transition-state theory on HSE06-D3(BJ)//r²SCAN+rVV10 predicts that the reaction O-H* + (O)2BCl* → (O)3B* + HCl (later ligand exchange; following O-H* + BCl3 → O-BCl2* + HCl and then O-H* + O-BCl2* → (O)2BCl* + HCl; the grafted B is bonded to two O of the surface) on amorphous SiO₂ surface with an OH density of 4.1 nm⁻² (1.45 nm² cell) (remark: r2SCAN+rVV10 missed its lab check on barriers; may be largely strain; one patch of a glass that a learned potential made) has a log10 of the rate constant in s⁻¹ from the start of the path at 100 °C of -12.1, a log10 of the rate constant in s⁻¹ from the start of the path at 200 °C of -7.0, a log10 of the rate constant in s⁻¹ from the start of the path at 300 °C of -3.6 and a log10 of the rate constant in s⁻¹ from the start of the path at 400 °C of -1.3.
HSE06 on r²SCAN geometries predicts that a Ga atom (bonded to 4 O at 1.80 to 1.85 Å) in amorphous indium gallium zinc oxide with an atomic ratio of In:Ga:Zn = 1:1:4 (defect-free, quenched sample 1) (remark: such values missed their lab check; a learned potential made the glass) has a ⁷¹Ga quadrupolar coupling constant C_Q of -15.2 MHz.
ωB97X-D3(BJ) gives gaseous ScCl2⁻ (singlet, anion of: scandium dichloride) a ZPE of 0.044 eV.
HSE06 (relaxed in HSE06) gives oxygen interstitial (O_i) in a-In-Ga-Zn-O with In:Ga:Zn = 2:1:1 (at a site where it rests at charge 0 as a peroxide ion, with O bonded to Zn at 2.09 Å, Zn at 2.13 Å, In at 2.36 Å, and O bonded to Ga at 1.95 Å, Zn at 2.08 Å, In at 2.36 Å, Fermi level at the conduction band minimum, against ½O2) (remark: a learned potential made the glass; not checked against measurements, and a related check on crystals missed; one site in one model; includes a lasting rearrangement of the glass) a defect formation energy, q = -2 of -1.09 eV.